Ni3Ir13 (Amm2), (031) surface | r2SCAN | surface energy per unit area: 2.55 J/m2